BiScSb2S6 [R3m] by HSE06+D3(BJ) => computed electronic band gap 1.12 eV
CoSi (cobalt silicide) [Pnma], +0.5% axial strain in the [010] direction by HSE => min. optical phonon freq. at Γ (imag. as negative) -78.16 1/cm
Bi2SSe2 [R-3m] by LDA => min. optical phonon freq. at Γ (imag. as negative) 45.23 1/cm
In3Ga2P2Sb3 [C2], (010) plane strained biaxially by -0.8% by MACE-MPA-0 (machine-learned potential) => min. optical phonon freq. at Γ (imag. as negative) 59.04 1/cm
HfRuVN3 [Imm2] by PET-OMat-S (machine-learned potential) => formation energy per atom -0.78 eV per atom
HfGeSe4 [I4_1/a], +1.2% axial strain in the [100] direction by HSE => mean atomic volume 22.7 Å³ per atom
CsCdAs (cesium cadmium arsenide) [P4/nmm] by PET-MAD-S 1.6 (machine-learned potential) => incompressibility 20 GPa
Ta-W-Ru compound TaW2Ru [C2/m] by HSE => DOS within ~0.2 eV of EF 0.554 states/eV per atom, mean carrier speed at the Fermi energy 5.730 10⁵ m/s